First-principles data

formula  case  functional  remark  energy measured from that of the polar configuration [meV per 5-atom cell]
single-layer α-In2Se3-structured Ga2SeTe2 with atomic planes Se/Ga/Te/Ga/Te from the bottom up  the polar form is the one with its fourfold metal below, in a form with both metals fourfold, on its own relaxed lattice  DFT-r2SCAN  not checked against measurements; rough, as the gap is nearly or fully closed; the gap closes away from the polar form, so it's sensitive to the k-mesh; the polar form is unstable  -114.94